Simulation summary

According to hybrid DFT (HSE06), the Ba$_\text{Sr}$ defect in SrZnF$_4$ (space group C2/c) (1 out of 4) has a theoretical largest eigenvalue gap in the neighborhood of the Fermi level of 7.499 eV and a theoretical energy of the lowest unoccupied state relative to the highest occupied state of 7.499 eV.
At the DFT (r2SCAN) level, a neutral La vacancy (next to 4 Ge, 4 La, 8 Ni and 6 P) in La2Ni4GeP3 (space group P4mm) (30-atom cell) shows a mean density of states in a window of roughly ±0.4 eV centred on E$_F$ of 0.598 states/eV per atom.